Relaxed structures from a DFT study of the aqueous equilibrium [Ni(C2H4NO2)2(H2O)2] + C2H4NO2⁻ ⇌ [Ni(C2H4NO2)3]⁻ + 2 H2O; ligand, in any protonation state: glycinate

They can include metastable forms and fragments. Learned potentials proposed many of the starting structures.

A dissolved species (6 C, 12 H, 3 N, 1 Ni and 6 O atoms, charge -1, triplet), relaxed in B3LYP-D4 in a continuum of water:
28
pbc="F F F"
Ni -0.13 0.079 0.001
N -0.073 -1.781 -1.004
C 1.289 -1.976 -1.522
C 1.995 -0.646 -1.812
O 1.519 0.399 -1.262
O 3.015 -0.666 -2.536
H -0.343 -2.56 -0.401
H -0.746 -1.768 -1.772
H 1.315 -2.604 -2.425
H 1.893 -2.485 -0.754
N -1.535 0.976 -1.298
C -2.753 1.264 -0.528
C -2.931 0.307 0.657
O -1.901 -0.332 1.049
O -4.059 0.232 1.192
H -1.745 0.343 -2.072
H -1.166 1.83 -1.719
H -3.663 1.244 -1.147
H -2.674 2.275 -0.098
N 1.087 -0.548 1.609
C 1.84 0.615 2.097
C 1.09 1.929 1.853
O 0.155 1.914 0.988
O 1.457 2.945 2.485
H 0.458 -0.895 2.336
H 1.722 -1.317 1.386
H 2.785 0.687 1.535
H 2.099 0.54 3.164

A dissolved species (6 C, 14 H, 3 N, 1 Ni and 7 O atoms, charge -1, triplet), relaxed in B3LYP-D4 in a continuum of water:
31
pbc="F F F"
Ni 0.171 0.104 0.45
N -1.861 -0.443 0.456
C -2.188 -1.043 1.759
C -1.274 -0.532 2.877
O -0.191 0.037 2.525
O -1.621 -0.73 4.062
H -2.158 -1.068 -0.294
H -2.386 0.424 0.325
H -2.03 -2.131 1.699
H -3.238 -0.881 2.048
N 2.098 0.871 0.818
C 2.132 2.294 0.448
C 0.739 2.935 0.455
O -0.266 2.152 0.429
O 0.665 4.183 0.446
H 2.854 0.363 0.355
H 2.25 0.761 1.822
H 2.803 2.883 1.092
H 2.508 2.387 -0.583
N 0.524 0.097 -1.654
C -0.508 -0.349 -2.601
C -0.75 -1.863 -2.623
O -0.02 -2.617 -1.912
O -1.663 -2.264 -3.385
H 1.385 -0.428 -1.825
H 0.752 1.069 -1.873
H -1.46 0.149 -2.363
H -0.252 -0.063 -3.636
O 0.748 -1.969 0.511
H 1.708 -2.067 0.596
H 0.528 -2.26 -0.423

A dissolved species (6 C, 12 H, 3 N, 1 Ni and 6 O atoms, charge -1, triplet), relaxed in B3LYP-D4 in a continuum of water:
28
pbc="F F F"
Ni 0.261 -0.034 -0.068
N -1.4 -0.163 1.231
C -0.91 -0.568 2.556
C 0.531 -0.108 2.804
O 0.953 -0.097 3.981
O 1.227 0.205 1.784
H -1.839 0.758 1.282
H -2.123 -0.807 0.906
H -1.55 -0.207 3.375
H -0.898 -1.668 2.609
N 0.186 2.056 -0.363
C 1.556 2.537 -0.592
C 2.448 1.461 -1.221
O 2.057 0.253 -1.126
O 3.519 1.821 -1.758
H -0.241 2.552 0.42
H -0.398 2.25 -1.179
H 1.591 3.445 -1.214
H 2.012 2.788 0.379
N -0.772 -0.578 -1.825
C -1.17 -1.987 -1.711
C -0.214 -2.784 -0.814
O 0.537 -2.119 -0.03
O -0.252 -4.033 -0.875
H -1.582 0.009 -2.031
H -0.118 -0.453 -2.601
H -1.253 -2.489 -2.687
H -2.161 -2.039 -1.232

A dissolved species (6 C, 12 H, 3 N, 1 Ni and 6 O atoms, charge -1, triplet), relaxed in B3LYP-D4 in a continuum of water:
28
pbc="F F F"
Ni -0.024 -0.097 -0.081
N 0.248 -0.441 1.985
C 0.555 -1.866 2.179
C 1.235 -2.483 0.951
O 1.828 -3.575 1.092
O 1.121 -1.859 -0.153
H 1.027 0.136 2.31
H -0.562 -0.171 2.545
H 1.178 -2.05 3.067
H -0.388 -2.417 2.32
N 1.696 1.097 -0.363
C 2.171 0.904 -1.74
C 1.032 0.526 -2.696
O -0.037 0.071 -2.176
O 1.229 0.65 -3.925
H 1.441 2.075 -0.21
H 2.44 0.887 0.304
H 2.881 0.063 -1.758
H 2.697 1.785 -2.137
N -1.403 1.492 0.112
C -2.71 1.03 -0.379
C -2.881 -0.486 -0.232
O -1.824 -1.18 -0.083
O -4.037 -0.959 -0.305
H -1.466 1.748 1.099
H -1.112 2.334 -0.386
H -2.783 1.247 -1.456
H -3.553 1.538 0.115

A dissolved species (6 C, 14 H, 3 N, 1 Ni and 7 O atoms, charge -1, triplet), relaxed in B3LYP-D4 in a continuum of water:
31
pbc="F F F"
Ni -0.094 0.184 0.236
N 1.694 -0.757 -0.439
C 1.94 -2.195 -0.197
C 0.905 -3.05 -0.952
O -0.151 -3.385 -0.33
O 1.154 -3.343 -2.146
H 2.46 -0.224 -0.02
H 1.762 -0.567 -1.443
H 1.867 -2.381 0.882
H 2.947 -2.484 -0.538
N -1.248 -0.441 -1.408
C -2.403 0.458 -1.533
C -2.809 1.069 -0.187
O -3.942 1.591 -0.092
O -1.946 1.04 0.749
H -0.718 -0.467 -2.28
H -1.555 -1.4 -1.231
H -3.278 -0.035 -1.985
H -2.13 1.301 -2.187
N 0.833 1.136 1.867
C 0.908 2.575 1.573
C 0.936 2.865 0.067
O 0.544 1.937 -0.714
O 1.305 3.999 -0.308
H 1.769 0.753 2.011
H 0.322 0.974 2.736
H 0.005 3.068 1.965
H 1.775 3.059 2.048
O -0.676 -1.514 1.43
H -0.545 -2.319 0.844
H -1.631 -1.448 1.582

A dissolved species (6 C, 12 H, 3 N, 1 Ni and 6 O atoms, charge -1, singlet), relaxed in B3LYP-D4 in a continuum of water:
28
pbc="F F F"
Ni -0.099 -0.103 -0.413
N 0.171 -0.108 1.489
C 1.474 0.405 1.956
C 2.656 -0.543 1.704
O 2.41 -1.751 1.426
O 3.801 -0.041 1.839
H -0.587 0.488 1.863
H 0.027 -1.046 1.875
H 1.677 1.374 1.481
H 1.435 0.58 3.045
N 0.401 -1.947 -0.586
C 0.744 -2.233 -1.991
C 0.093 -1.196 -2.895
O 0.024 -1.357 -4.118
O -0.34 -0.137 -2.286
H 1.183 -2.127 0.065
H -0.39 -2.523 -0.282
H 0.449 -3.247 -2.293
H 1.834 -2.143 -2.124
N -0.64 1.761 -0.399
C -2.102 1.988 -0.42
C -2.784 1.741 0.933
O -2.056 1.628 1.96
O -4.04 1.707 0.917
H -0.236 2.284 0.383
H -0.235 2.167 -1.247
H -2.315 3.034 -0.7
H -2.558 1.345 -1.184

A dissolved species (6 C, 14 H, 3 N, 1 Ni and 7 O atoms, charge -1, singlet), relaxed in B3LYP-D4 in a continuum of water:
31
pbc="F F F"
Ni 0.759 -0.111 0.601
N 0.993 1.644 -0.205
C -0.226 2.358 -0.659
C -0.978 3.133 0.43
O -1.953 3.815 0.042
O -0.572 3.054 1.63
H 1.506 2.24 0.452
H 1.599 1.537 -1.029
H 0.048 3.083 -1.442
H -0.923 1.641 -1.115
N 1.282 -0.981 -1.042
C 0.335 -0.896 -2.181
C 0.698 0.228 -3.166
O 1.761 0.874 -2.951
O -0.097 0.404 -4.122
H 2.169 -0.566 -1.356
H 1.493 -1.964 -0.863
H 0.344 -1.844 -2.74
H -0.69 -0.74 -1.816
N 0.483 -1.836 1.462
C -0.838 -2.468 1.239
C -1.996 -1.799 1.992
O -3.134 -2.275 1.776
O -1.741 -0.849 2.793
H 1.208 -2.492 1.158
H 0.636 -1.728 2.47
H -0.807 -3.52 1.565
H -1.064 -2.466 0.163
O 0.272 0.704 2.253
H -0.044 1.65 2.089
H -0.522 0.172 2.573

A dissolved species (6 C, 12 H, 3 N, 1 Ni and 6 O atoms, charge -1, singlet), relaxed in B3LYP-D4 in a continuum of water:
28
pbc="F F F"
Ni 0.311 -0.023 0.304
N 1.228 1.068 -1.014
C 2.314 0.381 -1.746
C 1.811 -0.59 -2.823
O 0.598 -0.522 -3.172
O 2.671 -1.366 -3.311
H 1.632 1.85 -0.49
H 0.587 1.489 -1.694
H 2.947 -0.159 -1.03
H 2.952 1.123 -2.256
N -0.467 -1.081 1.702
C 0.152 -0.722 2.991
C 1.51 -0.079 2.743
O 2.325 0.082 3.657
O 1.715 0.308 1.524
H -0.304 -2.069 1.484
H -1.488 -0.925 1.687
H -0.475 0.027 3.499
H 0.253 -1.588 3.66
N -1.142 -0.377 -0.901
C -2.193 0.659 -0.972
C -3.122 0.704 0.25
O -3.121 -0.277 1.046
O -3.859 1.719 0.341
H -0.693 -0.476 -1.828
H -1.58 -1.278 -0.688
H -1.727 1.644 -1.111
H -2.834 0.476 -1.852

A dissolved species (6 C, 14 H, 3 N, 1 Ni and 7 O atoms, charge -1, singlet), relaxed in B3LYP-D4 in a continuum of water:
31
pbc="F F F"
Ni 0.768 -0.457 0.394
N 1.412 1.323 -0.059
C 0.423 2.429 -0.091
C 0.11 3.071 1.265
O 0.615 2.567 2.315
O -0.629 4.08 1.235
H 2.17 1.57 0.587
H 1.836 1.277 -0.994
H 0.793 3.229 -0.751
H -0.52 2.065 -0.524
N 0.774 -0.977 -1.466
C -0.268 -0.372 -2.332
C 0.25 0.85 -3.108
O -0.599 1.465 -3.8
O 1.476 1.132 -3.006
H 1.685 -0.726 -1.871
H 0.716 -1.994 -1.541
H -0.609 -1.113 -3.071
H -1.141 -0.079 -1.733
N 0.106 -2.213 0.915
C -1.362 -2.4 0.835
C -2.154 -1.668 1.925
O -1.52 -1.067 2.846
O -3.401 -1.747 1.841
H 0.554 -2.936 0.346
H 0.415 -2.408 1.873
H -1.605 -3.472 0.927
H -1.716 -2.068 -0.151
O 0.774 0.001 2.243
H 0.738 1.007 2.348
H -0.091 -0.37 2.601

A dissolved species (6 C, 12 H, 3 N, 1 Ni and 6 O atoms, charge -1, singlet), relaxed in B3LYP-D4 in a continuum of water:
28
pbc="F F F"
Ni 0.439 -0.206 -0.725
N 2.056 -0.141 0.352
C 1.999 -0.217 1.828
C 1.905 1.162 2.499
O 1.97 2.184 1.762
O 1.784 1.159 3.75
H 2.568 0.713 0.101
H 2.616 -0.922 0
H 2.911 -0.702 2.212
H 1.144 -0.832 2.143
N -0.272 1.412 0.044
C -1.231 1.231 1.159
C -2.67 0.91 0.732
O -3.454 0.595 1.662
O -2.979 1.012 -0.488
H 0.524 1.956 0.405
H -0.716 1.983 -0.682
H -1.276 2.158 1.754
H -0.874 0.437 1.828
N -1.006 -0.362 -1.982
C -1.138 -1.769 -2.395
C 0.203 -2.468 -2.219
O 1.047 -1.836 -1.466
O 0.436 -3.565 -2.736
H -1.877 0.03 -1.588
H -0.755 0.224 -2.785
H -1.495 -1.871 -3.43
H -1.86 -2.274 -1.735

A dissolved species (6 C, 12 H, 3 N, 1 Ni and 6 O atoms, charge -1, singlet), relaxed in B3LYP-D4 in a continuum of water:
28
pbc="F F F"
Ni -0.091 -0.824 -0.003
N -1.486 -0.618 -1.341
C -1.405 0.56 -2.231
C -1.982 1.837 -1.607
O -2.685 1.722 -0.563
O -1.746 2.909 -2.217
H -2.42 -0.64 -0.918
H -1.416 -1.464 -1.912
H -0.361 0.729 -2.524
H -1.981 0.371 -3.153
N 1.317 -1.318 1.239
C 2.49 -1.785 0.47
C 2.041 -2.274 -0.898
O 0.854 -1.901 -1.247
O 2.788 -2.949 -1.615
H 0.951 -2.081 1.817
H 1.596 -0.581 1.889
H 3.049 -2.569 0.999
H 3.17 -0.935 0.305
N -1.054 0.259 1.274
C -0.301 1.334 1.947
C 0.647 2.11 1.015
O 1.106 3.187 1.481
O 0.919 1.617 -0.11
H -1.826 0.697 0.747
H -1.482 -0.347 1.98
H 0.305 0.907 2.761
H -0.998 2.047 2.413

A dissolved species (6 C, 12 H, 3 N, 1 Ni and 6 O atoms, charge -1, singlet), relaxed in B3LYP-D4 in a continuum of water:
28
pbc="F F F"
Ni 0.575 0.508 -0.252
N -0.25 1.666 -1.568
C -0.883 2.804 -0.87
C -0.19 3.023 0.468
O -0.351 4.069 1.108
O 0.532 2.034 0.876
H -0.934 1.176 -2.151
H 0.479 2.003 -2.205
H -0.865 3.723 -1.472
H -1.933 2.555 -0.657
N 0.746 -0.938 -1.532
C -0.407 -1.858 -1.656
C -0.406 -2.971 -0.599
O 0.651 -3.153 0.068
O -1.458 -3.653 -0.513
H 1.577 -1.5 -1.321
H 0.931 -0.518 -2.447
H -0.381 -2.354 -2.641
H -1.344 -1.29 -1.597
N 1.346 -0.566 1.16
C 0.676 -0.458 2.468
C -0.856 -0.544 2.389
O -1.408 -0.514 1.258
O -1.454 -0.621 3.498
H 2.337 -0.33 1.268
H 1.305 -1.548 0.847
H 1.036 -1.25 3.145
H 0.931 0.507 2.928

A dissolved species with 12 outer waters (6 C, 36 H, 3 N, 1 Ni and 18 O atoms, charge -1, triplet), relaxed in B3LYP-D4 in a continuum of water:
64
pbc="F F F"
Ni -0.643 -0.972 0.101
N -0.462 -2.9 -0.735
C 0.969 -3.186 -0.886
C 1.772 -1.914 -1.144
O 1.152 -0.803 -1.024
O 2.985 -2.015 -1.429
H -0.916 -3.633 -0.188
H -0.915 -2.886 -1.653
H 1.183 -3.904 -1.694
H 1.357 -3.624 0.047
N -1.96 -0.194 -1.342
C -3.252 0.093 -0.705
C -3.48 -0.748 0.551
O -2.458 -1.306 1.068
O -4.633 -0.824 1.031
H -2.069 -0.873 -2.099
H -1.578 0.65 -1.77
H -4.101 -0.052 -1.39
H -3.276 1.144 -0.38
N 0.432 -1.411 1.873
C 0.298 -0.274 2.792
C 0.097 1.034 2.035
O -0.414 0.964 0.879
O 0.427 2.115 2.593
H 0.073 -2.261 2.312
H 1.428 -1.556 1.677
H 1.156 -0.175 3.472
H -0.602 -0.409 3.413
O 0.39 2.672 -2.766
H -0.258 2.869 -2.046
H 1.191 2.395 -2.266
O 0.51 4.499 1.238
H 1.404 4.562 0.87
H 0.497 3.634 1.721
O 3.217 1.819 1.463
H 2.416 2.058 1.961
H 2.933 1.842 0.516
O 1.934 2.287 4.893
H 1.385 2.18 4.08
H 2.841 2.124 4.593
O 2.431 1.61 -1.157
H 3.238 1.299 -1.628
H 1.931 0.764 -1.046
O -2.037 -3.209 2.965
H -2.326 -2.881 3.828
H -2.289 -2.498 2.327
O 3.509 -0.978 1.468
H 3.408 0.002 1.49
H 3.576 -1.198 0.524
O -6.789 0.439 -0.072
H -5.994 -0.028 0.289
H -7.238 -0.223 -0.617
O -1.206 3.159 -0.553
H -0.986 2.337 -0.052
H -0.677 3.828 -0.068
O 0.417 0.02 -3.641
H 0.725 -0.278 -2.762
H 0.235 0.975 -3.484
O -1.325 -2.125 -3.658
H -1.805 -2.249 -4.49
H -0.764 -1.326 -3.796
O 4.481 0.121 -2.278
H 3.94 -0.663 -2.005
H 4.512 0.081 -3.246

A dissolved species with 12 outer waters (6 C, 36 H, 3 N, 1 Ni and 18 O atoms, charge -1, triplet), relaxed in B3LYP-D4 in a continuum of water:
64
pbc="F F F"
Ni 0.005 -0.234 -0.178
N 0.42 -2.044 -1.158
C 1.747 -1.969 -1.779
C 2.222 -0.532 -2
O 1.624 0.385 -1.349
O 3.187 -0.339 -2.775
H 0.392 -2.824 -0.496
H -0.31 -2.209 -1.858
H 1.798 -2.507 -2.738
H 2.49 -2.432 -1.111
N -1.474 0.432 -1.535
C -2.725 0.621 -0.794
C -2.814 -0.315 0.407
O -1.731 -0.872 0.787
O -3.915 -0.482 0.98
H -1.601 -0.305 -2.233
H -1.223 1.292 -2.033
H -3.622 0.48 -1.417
H -2.765 1.647 -0.398
N 1.196 -0.671 1.506
C 1.839 0.569 1.95
C 0.989 1.793 1.623
O 0.001 1.635 0.843
O 1.328 2.902 2.114
H 0.56 -1.011 2.236
H 1.894 -1.399 1.352
H 2.794 0.7 1.418
H 2.066 0.575 3.028
O 1.484 4.802 0.051
H 1.698 4.196 -0.696
H 1.461 4.208 0.833
O -0.802 3.235 -2.744
H -1.088 3.514 -1.845
H 0.174 3.173 -2.649
O 3.779 3.271 3.268
H 2.896 3.11 2.851
H 4.26 3.804 2.617
O -3.313 -3.843 -0.873
H -3.284 -4.785 -1.1
H -2.825 -3.771 -0.017
O 1.896 2.987 -2.024
H 1.798 2.05 -1.714
H 2.692 2.935 -2.597
O -3.401 -1.652 3.414
H -3.635 -1.234 2.544
H -3.999 -1.248 4.06
O -2.129 -2.279 -2.816
H -2.179 -2.773 -3.647
H -2.562 -2.861 -2.144
O 4.087 2.121 -3.519
H 4.944 2.262 -3.09
H 3.79 1.223 -3.214
O 0.745 -4.123 1.131
H 0.789 -5.049 0.852
H -0.209 -3.962 1.324
O -0.691 -1.145 3.878
H -1.647 -1.331 3.728
H -0.408 -1.815 4.518
O -1.892 -3.43 1.45
H -2.386 -3.501 2.282
H -1.822 -2.449 1.289
O -1.247 3.919 -0.059
H -0.898 3.07 0.307
H -0.447 4.485 -0.043
